Computed values

Calculations on beta1-Cu$_3$Al [Fm$\bar{3}$m] with AM05 yield a lowest ω$_{opt}$(Γ) (< 0 if imaginary) of 164.5 cm^-1.